Simulation summary

Crystal  System  Method  Remark  Vacuum level step across the film (positive-polarization side minus negative-polarization side) [eV]
free-standing (101)-oriented film of polar orthorhombic HfO2 (Pmn21, 6 cation layers thick)  indexed using lattice constants 3.4 × 5.1 × 3.8 Å, F⁻ addition at the (+) surface and O-to-F exchange at the (−) surface, 1 of each per lateral cell of 26 Å²  LDA on r2SCAN+rVV10 geometries  not checked against measurements; it may have no barrier to the lower form; only metastable  -0.02
slab model of the orthorhombic Pca21 ZrO2 (011) surface (free-standing, 8 cation layers)  P ∥ c, OH⁻(ads) on the P+ face and H⁺(ads) on the P− face, 1 of each per 38 Å² cell  r2SCAN+rVV10  not checked against measurements; sensitive to the arrangement of H  1.14
slab model of the orthorhombic Pca21 Hf0.5Zr0.5O2 (101) surface (free-standing, 12 cation layers)  c-axis polarization, alternating hafnium and zirconium planes, uptake of 1 OH⁻ per 37 Å² on the positive face and as many H⁺ on the negative face  r2SCAN on r2SCAN+rVV10 geometries  not checked against measurements; sensitive to the arrangement of H  0.42